DFT results

compound  case  theory  remark  ΔE of reaction with adsorbates at infinite separation [eV]
reaction Ru(PhEt)(chd)* → Ru(PhEt)* + chd* on Ru(10-15)  PhEt: ethylbenzene, chd: 1,3-cyclohexadiene  RPBE//rev-vdW-DF2  this method puts whole depositions too far uphill; a bond is so stretched that an adsorbate may be little more than its pieces  -0.87
the reaction cyclo[C(CHCH2)CHCHCHCHCH]* + O* → cyclo[C(CHCH)CHCHCHCHCH]* + OH* on Mo(111)  -  RPBE//rev-vdW-DF2  not checked against measurements  0.49